Task: estimate the LDA result for AlLaGeO₅ in C2/c.
Answer: computed widest gap near the Fermi level 3.641 eV and computed gap between filled and empty levels 3.641 eV

Task: estimate the HSE06 result for the (11-20) surface of Ni2AgCuAl6 in P3m1 (8.2 Å film).
Answer: computed band gap 0.00 eV

Q: What does PBEsol give for a neutral I-site vacancy (VI) in Bi₂LaO₄I in P4/mmm (vs. pure elements, 32 atoms/cell)?
A: The formation energy is 2.39 eV.

Task: estimate the WC result for neutral H at an interstitial site (Hᵢ) in PtPdSb₂ in P3̄m1 (36-atom supercell).
Answer: density of states within about 0.4 eV of the Fermi level 0.488 states/eV per atom

Q: What does PBEsol give for the ordered In₀.₅Ga₀.₅P(010) surface in Cm (10.0 Å thick film)?
A: The electron affinity is 4.30 eV.

Q: What does LDA give for ZnNi₈Si₂ in Immm (remark: doubtful: it includes the strain energy of another functional's geometry)?
A: The formation energy is -0.37 eV/atom.

Q: What does PBEsol give for the (001) surface of Rh2WO6 in P42/mnm (4.5 Å film)?
A: The work function is 4.98 eV.

Task: estimate the PBEsol result for Li2YLuS4 in I-4m2.
Answer: computed band gap 1.76 eV